DFT results

Compound & Space group & System & Functional & 50% thermal conductivity accumulation frequency [cm⁻¹] & 90% thermal conductivity accumulation frequency [cm⁻¹] \\
\hline
Ba$_{4}$ZrSe$_{6}$ & R-3c, #167 & at 600 K & r²SCAN+rVV10 & 36 & 112 \\
BaPdMoO6 & P312 & at 600 K & DFT (r2SCAN) & 54 & 257 \\
chalcopyrite ZnGeP2 & I-42d & at 600 K & DFT (r2SCAN) & 58 & 112 \\
Ca$_{5}$In$_{2}$Sb$_{6}$ & Pbam, #55 & at 600 K & r²SCAN+rVV10 & 35 & 90 \\
ZnGa2TeSe3 & P1 & at 600 K & r²SCAN+rVV10 & 38 & 71 \\
CuGa$_{5}$Te$_{8}$ & P-42m, #111 & at 300 K & r²SCAN+rVV10 & 33 & 67 \\
Sc$_{4}$N$_{2}$S$_{3}$ & C2/m, #12 & at 600 K & DFT (r2SCAN) & 88 & 253 \\
manganese(II) orthogermanate & Pbam, #55 & at 300 K & r²SCAN+U & 93 & 257 \\
CuAuAl2O4 & P-6m2 & at 600 K & DFT (r2SCAN) & 160 & 417 \\
Ca6PtO8 & Fm-3m & at 300 K & DFT (r2SCAN) & 71 & 235 \\
Y$_{3}$C$_{4}$ & P4/mnc, #128 & at 300 K & DFT (r2SCAN) & 63 & 151 \\
MgAl$_{2}$Se$_{2}$S$_{2}$ & R-3m, #166 & at 300 K & r²SCAN+rVV10 & 73 & 127 \\